formula	symmetry	method	mean atomic volume [Å^3/atom]
La₄YSe₇	Cm, #8	r2SCAN+rVV10	29.0
IrPTe	Pca21	DFT-r2SCAN	18.7